First-principles data

Rh-Co compound RhCo (I4_1/amd), (110) surface plane, 7.7 Å film
functional: r²SCAN+rVV10
surface energy per unit area: 2.69 J/m^2

Mg-Sc-Hf compound MgSc2Hf (R-3m), (11-20) surface plane, 11.1 Å film
functional: HSE06
remark: doubtful: it includes the strain energy of another functional's geometry
surface energy per unit area: 1.37 J/m^2

Ni6Zn2N (nickel zinc nitride) (Fm-3m), (111) surface plane, 16.6 Å film
functional: HSE06
remark: doubtful: it includes the strain energy of another functional's geometry
surface energy per unit area: 1.83 J/m^2

SrN6 (strontium nitride) (Fddd), (010) surface plane, 11.5 Å film
functional: TPSS
remark: doubtful: it includes the strain energy of another functional's geometry
surface energy per unit area: 0.26 J/m^2